Calculated properties

1. In$_{2}$Ga$_{4}$ScAlO$_{12}$ [#1]: DFT-r2SCAN (remark: doubtful: it includes the strain energy of another functional's geometry) alloy formation enthalpy from the Cm parent compounds InGa$_{2}$AlO$_{6}$ and InGa$_{2}$ScO$_{6}$ 6.561 meV/atom